DFT results

compound & space group & system & functional & remark & result \\
\hline
beta-GaS & - & - & HSE06+D3 & - & conduction-band effective mass 0.49 mₑ \\
Pb$_{5}$HgS$_{6}$ & No. 12 & +1.6% biaxial strain in the (001) plane & r2SCAN & - & energy relative to the unstrained structure 2.876 meV atom⁻¹; mean in-plane stress (negative in compression) 1.127 GPa \\
Cr$_{2}$HfVN$_{4}$ & No. 160 & - & r²SCAN-L & doubtful & density of states N(E) averaged over approximately E$_{F}$ ± 0.2 eV 0.443 states/eV per atom; electron spin polarization in an energy window around E$_{F}$ -38.59 %; largest on-site spin moment 2.496 μ_B \\
RuCo$_{2}$GeSi$_{2}$ & No. 38 & +1% uniaxial strain along [001] & PBEsol & - & electron spin polarization in an energy window around E$_{F}$ -31.25 %; largest on-site spin moment 0.673 μ_B; energy relative to the unstrained structure 0.522 meV atom⁻¹; uniaxial tensile stress (negative in compression) 1.648 GPa \\
CsNaVF$_{2}$Br$_{4}$ & No. 119 & - & PBEsol & - & ΔE$_{f}$ -1.83 eV per atom \\
Mn$_{2}$TiS$_{4}$ & No. 8 & - & PET-OMat-S (machine-learned potential) & - & lowest zone-center optical phonon frequency (negative if imaginary) 134.2 cm-1 \\
C3H20N4S10 & Fmm2 & at 0.5 GPa & rVV10 & without LO-TO splitting & highest-frequency Γ mode without LO–TO splitting 3075 cm-1 \\
Cu3AsTe4 & Pm & - & r²SCAN-L & - & density of states N(E) averaged over approximately E$_{F}$ ± 0.2 eV 0.553 states/eV per atom \\